DFT results

When rhombohedral AlY₃O₆ in R3, #146 ((0001) in-plane biaxial strain of +0.8%) is calculated with DFT-PBEsol, the a-axis lattice constant is 5.564 Å, the lattice parameter c is 14.05 Å, the density is 5.153 g cm⁻³, the mean distance to the closest neighbouring atom is 2.039 Å, the shortest center-to-vertex distance in the O coordination polyhedron is 1.946 Å and the maximum first-shell O–neighbour separation r_max is 2.354 Å.